r²SCAN+U predicts that CoFeInO4 (space group R3m) has a rigidity modulus of 57 GPa and a Young's modulus (Y) of 153 GPa.

r2SCAN gives monoclinic Ba1 Ga2 Ge1 Te5 (space group Pc) a calculated density of 5.16 g/cm^3, an energy relative to competing phases of 185 meV atom⁻¹, a cohesive energy of 3.12 eV/atom and a density of states at the Fermi energy of 0.04 per eV per atom.

HSE06 predicts that rhombohedral barium zirconium borate (BaZr(BO3)2) (space group R-3c) has a calculated min. direct gap of 6.04 eV.

r2SCAN predicts that xenotime-type scandium arsenate has a calculated min. direct gap of 4.70 eV.

HSE06 predicts that cubic Be1 Lu2 O4 (space group Fd-3m) has a calculated min. direct gap of 3.59 eV.

r2SCAN gives tetragonal P1 Sr2 (space group I4/mmm) an average volume per atom of 31 Å3/atom.

r²SCAN+U+rVV10 predicts that monoclinic Cu6 O16 Tc5 (space group C2) (remark: the magnetic order is undecided) has a largest atomic magnetic moment of 1.41 Bohr magnetons and a spontaneous magnetization of 0.00 T.

r²SCAN+rVV10 gives trigonal Bi2 Ge1 Mg1 (space group P-3m1) a calculated Eg of 0.0 eV.

r2SCAN predicts that monoclinic Ag3 Hf1 In1 O5 (space group P2/c) has a calculated Eg of 1.1 eV.

r²SCAN+rVV10 predicts that YScTe3 (space group P2/m) has a calculated min. direct gap of 0.51 eV.

r2SCAN gives monoclinic Al1 H1 Mn1 O4 (space group Pm) a calculated density of 4.37 g/cm^3, an energy relative to competing phases of 37 meV atom⁻¹ and a cohesive energy of 5.18 eV/atom.

r²SCAN+rVV10 predicts that monoclinic O5 Sn3 (space group C2/c) has a calculated density of 6.40 g/cm^3, an energy relative to competing phases of 17 meV atom⁻¹ and a cohesive energy of 4.89 eV/atom.

r²SCAN+U+rVV10 gives orthorhombic B1 Fe1 O4 Sr1 (space group Pnma) a rigidity modulus of 56.1 GPa and a Young's modulus (Y) of 147 GPa.

r2SCAN gives triclinic Mo1 O6 Sb1 Sc1 (space group P-1) an average volume per atom of 13 Å3/atom.

r²SCAN+rVV10 gives Si2Sb2Te (space group P21/m) a calculated density of 4.81 g/cm^3, an energy relative to competing phases of 66 meV atom⁻¹ and a cohesive energy of 3.53 eV/atom.

r2SCAN predicts that monoclinic B1 N2 Ti1 (space group C2) has a heat of formation of -1.6 eV/atom.

r2SCAN predicts that orthorhombic Cr1 Ga4 Ge1 (space group P2221) has a largest atomic magnetic moment of 1.36 Bohr magnetons, a spontaneous magnetization of 0.00 T and an absolute DOS spin polarization at EF of 5 %.

r²SCAN+rVV10 predicts that orthorhombic Bi2 Lu1 V1 (space group Cmcm) has a largest atomic magnetic moment of 1.60 Bohr magnetons, a spontaneous magnetization of 0.00 T and an absolute DOS spin polarization at EF of 1 %.

r2SCAN gives orthorhombic Al1 Si1 (space group Pmma) an average volume per atom of 18 Å3/atom.

r²SCAN+U gives tetragonal Be1 O9 V4 (space group P4/n) an energy advantage of parallel spin alignment over the best alternative arrangement of -34 meV per magnetic atom.

r2SCAN predicts that trigonal Au1 Ge1 Nb1 O5 (space group P3) has an average volume per atom of 12 Å3/atom.

r²SCAN+rVV10 gives the (112) surface plane of tetragonal Ga1 Ge2 Sb1 (space group I-42d) a surface energy per unit area of 0.8 J/m2.

r²SCAN+DMFT at 600 K with a fixed double counting, paramagnetic predicts that cubic Mn8 Nb3 Sn4 Ta1 (space group Pm-3m) (double counting: fixed, bands: r2scan, kelvin: 600) has a PM-state E_gap (DMFT) of 0.0 eV, a largest dynamically screened local magnetic moment along a single axis in the paramagnetic phase (DMFT) of 0.91 Bohr magnetons and a highest DMFT-calculated instantaneous local moment along the quantization axis of 2.18 Bohr magnetons.

r2SCAN gives the (10-13) surface of LiSc2S3 (space group P-3m1) a workfunction of 3.2 eV.

r²SCAN+U gives orthorhombic H1 O2 Ti1 (space group Pnma) a calculated density of 3.61 g/cm^3 and an energy relative to competing phases of 69 meV atom⁻¹.

the RPA on a reaction (on r²SCAN's orbitals) gives tetragonal Ag2 Cu1 Te4 V1 (space group P-42m) a RPA-calculated energy liberated on incorporation of O2 of 7.19 eV per molecule.

r2SCAN gives RhGe4 (space group P3121) a magnetic moment per atom of 0.0 μB per atom.

r2SCAN gives tetragonal Ba3 Se5 Si1 (space group I4/mcm) a magnetic moment per atom of 0.0 μB per atom.

r2SCAN predicts that V4MnCo3 (space group Im-3m) has a largest atomic magnetic moment of 1.47 Bohr magnetons, a spontaneous magnetization of 0.71 T and an absolute DOS spin polarization at EF of 59 %.

r2SCAN gives rhombohedral Al1 Co3 Fe1 Ga1 Sc1 Ti1 (space group R3m) a magnetic moment per atom of 0.0 μB per atom.

HSE06+D3 gives triclinic Cr1 F7 Mo1 (space group P-1) a calculated min. direct gap of 2.24 eV and a calculated density of 3.86 g/cm^3.

r2SCAN gives CaCu5-type lanthanum pentanickel a magnetic moment per atom of 0.3 μB per atom.